r²SCAN run on a-InGaZnO (In:Ga:Zn = 2:3:1), O atom (bonded to 2 In, 1 Ga and 1 Zn; 3.02 Å from the defect) at interstitial H (charge -1; as a hydroxyl; nearest metals Ga at 2.5 Å, In at 2.7 Å, Ga at 2.9 Å, In at 2.9 Å and Ga at 3.1 Å) (remark: such values missed their lab check; a learned potential made the glass; metals trap two of the electrons, and in HSE06 such forms are almost never as stable as charge +1) finished: electric quadrupole coupling constant C_Q of the O-17 nucleus = -1.28 MHz, EFG asymmetry parameter η = 0.56
LAK on r²SCAN geometries run on amorphous In-Zn oxide (In:Zn = 1:2), O atom (bonded to 1 In and 3 Zn; 3.29 Å from the defect) at an O vacancy (charge 0; the missing O was bonded to 1 In and 3 Zn; nearest metals Zn at 1.5 Å, Zn at 1.7 Å, Zn at 1.8 Å, In at 2.8 Å and In at 2.9 Å) (remark: such values missed their lab check; a learned potential made the glass) finished: electric quadrupole coupling constant C_Q of the O-17 nucleus = -3.17 MHz
HSE06 on r²SCAN geometries run on amorphous In-Ga oxide (In:Ga = 2:1), O atom (bonded to 4 In; to 4 In and 1 Ga without the defect; 2.70 Å from the defect) at an O vacancy holding one H (charge +1; as H on metal; the missing O was bonded to 1 In and 2 Ga; nearest metals Ga at 1.9 Å, Ga at 2.5 Å, In at 2.6 Å, In at 2.9 Å and Ga at 3.6 Å) (remark: such values missed their lab check; a learned potential made the glass) finished: electric quadrupole coupling constant C_Q of the O-17 nucleus = 2.37 MHz
r²SCAN run on a-InGaZnO (In:Ga:Zn = 1:3:6), O atom (bonded to 2 Ga and 1 Zn; 3.20 Å from the defect) at an O vacancy (charge 0; the missing O was bonded to 4 Zn; nearest metals Zn at 1.6 Å, Zn at 1.8 Å, Zn at 1.8 Å, Zn at 2.9 Å and Zn at 3.1 Å) (remark: such values missed their lab check; a learned potential made the glass) finished: electric quadrupole coupling constant C_Q of the O-17 nucleus = 5.88 MHz, EFG asymmetry parameter η = 0.13
LAK on r²SCAN geometries run on amorphous Ga-Zn oxide (Ga:Zn = 5:1), O atom (bonded to 2 Ga and 1 Zn; 3.99 Å from the defect) at interstitial H (charge +1; as a hydroxyl; nearest metals Ga at 2.3 Å, Ga at 2.4 Å, Ga at 2.6 Å, Zn at 2.6 Å and Ga at 3.1 Å) (remark: such values missed their lab check; a learned potential made the glass) finished: electric quadrupole coupling constant C_Q of the O-17 nucleus = 5.31 MHz
LAK on r²SCAN geometries run on amorphous In-Zn oxide (In:Zn = 5:1), O atom (bonded to 4 In; 3.06 Å from the defect) at an O vacancy (charge 0; the missing O was bonded to 4 In; nearest metals In at 1.9 Å, In at 2.3 Å, In at 2.5 Å, In at 2.7 Å and Zn at 3.1 Å) (remark: such values missed their lab check; a learned potential made the glass; it may ionize in a larger cell) finished: electric quadrupole coupling constant C_Q of the O-17 nucleus = 2.13 MHz
r²SCAN run on amorphous In-Ga mixed oxide with a molar In-to-Ga ratio of 1:2, O atom (bonded to 2 In and 1 Ga; to 2 In and 2 Ga without the defect; 2.88 Å from the defect) at an O vacancy (charge +2; the missing O was bonded to 3 In and 1 Ga; nearest metals Ga at 2.3 Å, In at 2.3 Å, In at 2.4 Å, In at 2.7 Å and Ga at 2.9 Å) (remark: such values missed their lab check; a learned potential made the glass) finished: electric quadrupole coupling constant C_Q of the O-17 nucleus = 2.93 MHz, EFG asymmetry parameter η = 0.33
LAK on r²SCAN geometries run on amorphous In-Ga mixed oxide with a molar In-to-Ga ratio of 1:5, O atom (bonded to 3 Ga at 1.86 to 1.88 Å), defect-free, quenched sample 8 (remark: such values missed their lab check; a learned potential made the glass) finished: electric quadrupole coupling constant C_Q of the O-17 nucleus = 4.92 MHz